formula, method, remark, standard deviation over sites of the transition level (+1/-1) [eV], "standard deviation over sites of the transition level (+1/-1, after any downhill hop at each charge) [eV]"
H_i in amorphous InGaZnO4 generated with a cooling rate of 3 K/ps, DD-PBE0, "a learned potential made the glass; not checked against measurements; some of its traps are shallow in r2SCAN, and may ionise in a larger cell", 0.18, 0.18